First-principles data

crystal & symmetry & case & functional & result \\
\hline
CuNa2P & Cmcm, No. 63 & temperature: 300 & Boltzmann equation in PET-MAD (on a structure that the potential relaxed and DFT didn't) & free path beyond which half of the heat is carried at 300 K by the Boltzmann equation in a learned potential 9.8 nm \\
AlN4TaZn2 & I-4, No. 82 & temperature: 300, grain: 20 & Boltzmann equation in PET-OMAD (on a structure that the potential relaxed and DFT didn't) & free path beyond which half of the heat is carried at 300 K by the Boltzmann equation in a learned potential 224.3 nm; mean lattice thermal conductivity in grains of 20 nm at 300 K by the Boltzmann equation in a learned potential 4.9 W/(m K) \\
MgSb2O6 & P-31m & temperature: 300 & Boltzmann equation in PET-MAD (on a structure that the potential relaxed and DFT didn't) & free path beyond which half of the heat is carried at 300 K by the Boltzmann equation in a learned potential 44.9 nm \\
hafnium(IV) selenide & P-3m1, No. 164 & temperature: 300 & Boltzmann equation in PET-MAD (on a structure that the potential relaxed and DFT didn't) & free path beyond which half of the heat is carried at 300 K by the Boltzmann equation in a learned potential 57.6 nm \\
ZnNiF6 & P312 & temperature: 300 & Boltzmann equation in PET-MAD (on a structure that the potential relaxed and DFT didn't) & free path beyond which half of the heat is carried at 300 K by the Boltzmann equation in a learned potential 18.8 nm \\
CoO4Ta & P2/c, No. 13 & temperature: 300 & Boltzmann equation in PET-OMat (on a structure that the potential relaxed and DFT didn't) & free path beyond which half of the heat is carried at 300 K by the Boltzmann equation in a learned potential 41.6 nm \\
MgO2Ti & R3m, No. 160 & temperature: 300 & Boltzmann equation in PET-MAD (on a structure that the potential relaxed and DFT didn't) & free path beyond which half of the heat is carried at 300 K by the Boltzmann equation in a learned potential 25.2 nm \\
ThNiPb & F-43m & temperature: 300 & Boltzmann equation in PET-MAD (on a structure that the potential relaxed and DFT didn't) & free path beyond which half of the heat is carried at 300 K by the Boltzmann equation in a learned potential 18.7 nm \\
scandium sesquisulfide & Immm, No. 71 & temperature: 300 & Boltzmann equation in PET-OMAD (on a structure that the potential relaxed and DFT didn't) & free path beyond which half of the heat is carried at 300 K by the Boltzmann equation in a learned potential 32.1 nm \\
CaZn2P2 & P-3m1 & temperature: 300, grain: 50 & Boltzmann equation in PET-MAD (on a structure that the potential relaxed and DFT didn't) & free path beyond which half of the heat is carried at 300 K by the Boltzmann equation in a learned potential 40.1 nm; mean lattice thermal conductivity in grains of 50 nm at 300 K by the Boltzmann equation in a learned potential 3.5 W/(m K) \\
NaCaBi & Pnma & temperature: 300 & Boltzmann equation in PET-MAD (on a structure that the potential relaxed and DFT didn't) & free path beyond which half of the heat is carried at 300 K by the Boltzmann equation in a learned potential 36.6 nm \\
MgO6PtTe & P312, No. 149 & temperature: 300, grain: 20 & Boltzmann equation in PET-MAD (on a structure that the potential relaxed and DFT didn't) & free path beyond which half of the heat is carried at 300 K by the Boltzmann equation in a learned potential 48.0 nm; mean lattice thermal conductivity in grains of 20 nm at 300 K by the Boltzmann equation in a learned potential 4.7 W/(m K) \\
In2Te5Zn2 & Imm2, No. 44 & temperature: 300, grain: 50 & Boltzmann equation in PET-MAD (on a structure that the potential relaxed and DFT didn't) & free path beyond which half of the heat is carried at 300 K by the Boltzmann equation in a learned potential 30.8 nm; mean lattice thermal conductivity in grains of 50 nm at 300 K by the Boltzmann equation in a learned potential 1.5 W/(m K) \\